Calculations on cubic SnS2 (Fd-3m, no. 227) (at 1 GPa) with DFT-PBEsol yield a reciprocal of the direction-averaged inverse hole effective mass of 0.761 m₀.